Computed values

According to r2SCAN+rVV10, a surface Co atom (bonded to H and 9 Co; level with the adsorbate-free surface's top heavy atom; one of 4 alike) beside reacted H2Se (split into Se (on Co) and 2 × H (on Co)) on bare Co(0001) (coverage 1.19 per nm²) (remark: other products may be lower) has an internuclear distance of the cobalt-hydrogen bond of 1.72 angstrom, a min. Co-Co bond distance of 2.41 angstrom and a longest Co-Co bond distance of 2.48 angstrom.